First-principles data

Q: What does r2SCAN give for a sheet of rhombohedral SnBiSbTe₄ (R3m) (layer count 2) (remark: doubtful)?
A: The electron affinity χ is 4.34 eV.

Q: What does PBE+D3 give for a sheet of As2Se3 (P21/c) (3 layers)?
A: The electron affinity χ is 3.82 eV.